Calculations on monoclinic CuMnO6Rh [C2/c] with r2SCAN+U yield a largest spin moment within a sphere of 2.53 μB and a best other order less best altermagnet of -38 meV per magnetic atom.
Calculations on monoclinic CsO4RbRu [P21/m] with r2SCAN meta-GGA yield a largest spin moment within a sphere of 0.79 μB.
Calculations on orthorhombic MnNb3 [Immm] with r2SCAN meta-GGA yield a largest spin moment within a sphere of 3.01 μB.
Calculations on V2WMn [P4/mmm] with r2SCAN meta-GGA yield a largest spin moment within a sphere of 2.82 μB.
With r2SCAN+U, we obtain for rhombohedral MgNi4O8 [R-3m] a largest spin moment within a sphere of 1.71 μB.
Calculations on tetragonal AgCaF6Zn [P42nm] with r2SCAN meta-GGA yield a largest spin moment within a sphere of 0.58 μB and a best other order less best altermagnet of -7.1 meV per magnetic atom.
With r2SCAN meta-GGA, we obtain for orthorhombic Al3AsV12 [Pmmm] a largest spin moment within a sphere of 0.94 μB.
Calculations on NaLi2NpBr8 [P-1] with r2SCAN+U yield a largest spin moment within a sphere of 2.59 μB.
Calculations on cubic AsMn2Ru [F-43m] with r2SCAN meta-GGA yield a largest spin moment within a sphere of 3.54 μB.
With r2SCAN+U, we obtain for monoclinic Ba2CoO6Te [C2/m] a largest spin moment within a sphere of 2.64 μB.
Calculations on Cs2PbNiCl6 [Fm-3m] with r2SCAN+U+rVV10 yield a largest spin moment within a sphere of 1.67 μB.
With r2SCAN+rVV10, we obtain for orthorhombic CsGdSe2TeZn [Cmcm] a largest spin moment within a sphere of 6.99 μB and a best other order less best altermagnet of -1.5 meV per magnetic atom.